1. rutile TiO2 in P42/mnm, +1% uniaxial strain along [100]: CHGNet 0.3.0 (machine-learned potential) energy relative to the unstrained cell 0.446 meV/atom, uniaxial stress, positive in tension 1.341 GPa